Calculated properties

1. full-Heusler ScCo2Ge: r2SCAN meta-GGA plasma frequency ωp 3.82 eV, root-mean-square Fermi velocity 5.62 ×10⁵ m/s, bulk resistivity × electron mean free path 19.5 ×10⁻¹⁶ Ω m²
2. Sc-Mg-Hg compound Sc2MgHg (Fm-3m): r2SCAN meta-GGA plasma frequency ωp 2.27 eV, root-mean-square Fermi velocity 2.67 ×10⁵ m/s, bulk resistivity × electron mean free path 29.5 ×10⁻¹⁶ Ω m²